Na$_{2}$O$_{3}$Zn$_{2}$ (#96), chlorine incorporated on the oxygen sublattice (ClO) (4-fold site), 1 in 12 by DFT (r2SCAN) → cell length a 6.286 Å, lattice parameter c 9.630 Å, ⟨d⟩ from the doped site to its 2 NNs 2.380 Å, relative variation of the volume per atom 7.072 %
GaInP$_{2}$ (#8) by AM05 → theoretical largest E$_{g}$ near the Fermi energy 0.579 eV, theoretical gap between the highest occupied and lowest unoccupied levels 0.579 eV [expt.: GaInP2 (phase not stated): band gap = 1.8 eV]
sodium bismuth fluoride (11-20) (R-3m, no. 166), 8.2 Å film by DFT (PBEsol) → E$_{vac}$ − E$_{VBM}$ 6.7 eV
white tin (elemental tin), (001) surface plane, 6.3 Å film by DFT (LDA) (remark: doubtful) → WF 4.3 eV [expt.: Sn (β (white), I41/amd): work function = 4.42 eV (photoelectric)]